Simulation summary

Within DFT-PBE, CuAu-ordered GaP0.5As0.5 (+0.5% (001) biaxial strain) is found to have a strain normal to the (001) plane of -0.415 %. Within DFT-PBEsol, Ag4PdCoSn2 (#6) is found to have a density of 10.41 g/cm³, a mean distance to the nearest neighbour of 2.777 Å, a lattice constant a of 4.809 Å, a lattice constant b of 4.608 Å, a lattice constant c of 6.005 Å and a β of the conventional cell of 90.35 °. Ga2Al2SbAs3 (Fmm2) was studied in HSE06@PBE, where its theoretical band gap equals 1.3 eV. MgAg3 (#221) (fixed MgPd3 cell) was studied in DFT-PBEsol, where its density of states within about 0.2 eV of the Fermi level equals 0.266 states/eV per atom, its mean Fermi velocity equals 12.47 10⁵ m/s, its shear modulus (Hill average) equals 52.48 GPa, its Young's modulus (Hill average) equals 143.5 GPa, its elastic constant C11 equals 213.8 GPa and its elastic constant C12 equals 164.0 GPa. Pb3Se2Te (C2/c) (-0.8% biaxial strain in the (100) plane) was studied in GFN1-xTB (tight binding), where its volume equals 27 Å³ per atom. Within MACE-MPA-0 (machine-learned potential), Pb2HgZnS4 (Cm) (remark: without LO-TO splitting) is found to have a top optical phonon of 287 cm⁻¹. Within DFT-PBE, AgSbSe2 (#123) is found to have a volume of 24 Å³ per atom. Within DFT-r2SCAN, zinc-blende SiGe (F-43m) is found to have an energy relative to the Cm structure of -8.82 meV/atom.